Simulation summary

amorphous oxide with a metal composition of In:Ga:Zn = 5:1:6, O atom (bonded to 1 In, 1 Ga and 1 Zn; to 2 In, 1 Ga and 1 Zn without the defect; 3.43 Å from the defect) at two interstitial H from a split H2 (charge 0; as one H on metal and a hydroxyl; the metals nearest to either H are Zn at 1.7 Å, Zn at 1.8 Å, In at 2.7 Å, Zn at 2.7 Å and Zn at 2.7 Å) by LAK on r²SCAN geometries (remark: such values missed their lab check; a learned potential made the glass) -> quadrupole coupling C_Q of ¹⁷O 3.44 MHz